Simulation summary

formula  symmetry  system  experimental value  method  remark  work function φ [eV]
NiPdSi2 (0 1 0) surface  Pmmn  4.9 Å thick  -  r²SCAN  -  4.50
LaAg2Mg  -  (110)-oriented film, ≈10-Å-thick layer, indices in the ordered crystal's lattice basis  -  GGA-PBEsol  -  2.77
AlSc2 (11-20) surface  P6_3/mmc  12.2 Å thick  -  GGA-PBE  -  3.74
rock-salt scandium bismuthide (0 0 1) surface  Fm-3m  9.0 Å thick  -  GGA-PBEsol  -  4.08
PdPt (1 1 0) surface  I4_1/amd  8.4 Å thick  -  rev-vdW-DF2  -  5.36
PdPtSi (1 0 0) surface  I-4m2  10.2 Å thick  -  PW91  -  5.00
CoPtCu5  Cm  (010) surface, 5.2 Å film  -  GGA-PBEsol  -  4.70
rock-salt hafnium nitride (0 0 1) surface  -  9.0 Å thick  HfN (Fm-3m): work function = 3.7 eV  GGA-PBEsol  -  2.23
CuCo2 (1 1 0) surface  I4/mmm  7.2 Å thick  -  GGA-PBE  -  4.68
TlGaSeTe  P-3m1  sheet, 1 layer  -  PBE+D3  doubtful  4.68
HfTiN2  P4/mmm  (110) surface, 10.9 Å film  -  GGA-PBE  -  2.40
tantalum phosphide (1 1 0) surface  I4_1md  7.0 Å thick  -  WC  -  4.38
fluorite-type LuH2  Fm-3m  (111) surface, 8.7 Å film  -  GGA-PBE  -  3.03
Ga2TeSe  -  substitutional Cd on the Ga site (CdGa) (next to 1 Ga and 3 Te) in a sheet, 25% Cd substitution  -  MS2  doubtful  5.66
PdPt5Si3 (1 0 0) surface  C2  18.4 Å thick  -  r²SCAN  -  5.28
CoTi (1 1 0) surface  Pm-3m  10.4 Å thick  -  LDA  -  4.32